In₂SSc₂ (space group No. 166), neutral In-site vacancy by r2SCAN => vacancy-induced change in total magnetic moment 0.64 μ_B
CGa₃N₃Si (space group No. 6), neutral N-site vacancy by r2SCANh => vacancy-induced change in total magnetic moment 1 μ_B
Pd₃S₄Sm (space group No. 223), neutral S-site vacancy by r2SCAN (remark: 4f moments left out) => vacancy-induced change in total magnetic moment 0.00 μ_B
lutetium aluminum garnet (Lu₃Al₅O₁₂) (space group No. 230), neutral O-site vacancy by r2SCAN => vacancy-induced change in total magnetic moment 0.00 μ_B